Computed values

* freestanding polar orthorhombic (Pmn2_1) HfO2 (101) slab with 2 cation layers, indices referred to a 3.4 × 5.1 × 3.8 Å cell, clean surfaces, faces labeled by the as-cut polarization: r²SCAN+rVV10 (remark: not checked against measurements; the film left that phase as it relaxed, and what it became depends on the search) effective coordination number (ECN) in cation layer 1, counting from the positively polarised face 4.7, effective coordination number (ECN) in cation layer 2, counting from the positively polarised face 4.7